interstitial H near the interface of SiO2 on GaN(1-100), 3.3 Å into the amorphous SiO2 from interface 1, bonded to 1 O at charge +1, bonded to 1 Si at charge -1 | HSE06 (remark: one site in one model; a metastable level; this method missed its lab check) | Et − Ev (0/-1), GaN 1.61 eV | CTL (0/-1) depth below the GaN CBM 1.61 eV | trap energy ET − EV for the 0/-1 transition, with respect to the a-SiO2 valence band 2.60 eV | E_CBM(a-SiO2) − ε(0/-1) 4.87 eV
C_Ga substitutional defect near the Al2O3/GaN(0001) interface, 3.3 Å inside GaN from interface 1, Al2O3/GaN on the (0001) Ga face | HISS (remark: one site in one model; includes a wider rearrangement of the stack; involves a charge at which the stack's own anions bond to each other; an unsure charge correction; the same calculation in HSE06 missed its lab check) | Et − Ev (+4/+3), GaN 0.92 eV | Et − Ev (+3/+1), GaN 1.97 eV
H_i at the Si3N4/GaN interface for both polarities of GaN, a-Si3N4 on Ga-face GaN(0001), interface 1, 2.7 Å into the a-Si3N4, 1 N neighbours for q = +2, 1 Si for q = -1 | TASK (remark: one site in one model; the defect moves or rebonds away from this site; its depth differs with its charge; the same calculation in HSE06 missed its lab check) | Et − Ev (+1/-1), GaN 2.43 eV
Ga vacancy near the interface between Al2SiO5 and GaN(0001), 3.5 Å deep in GaN from interface 1, the Ga-polar (0001) face of GaN in contact with Al2SiO5, 4-fold N coordinated | HSE06 (remark: one site in one model; a metastable level; the defect moves or rebonds away from this site; includes a wider rearrangement of the stack; not converged with the cell's size; this method missed its lab check) | Et − Ev (+2/+1), GaN 2.30 eV | CTL (+2/+1) depth below the GaN CBM 0.91 eV | trap energy ET − EV for the +2/+1 transition, with respect to the a-Al2SiO5 valence band 3.08 eV | E_CBM(a-Al2SiO5) − ε(+2/+1) 2.63 eV | Et − Ev (+2/-1), GaN 2.05 eV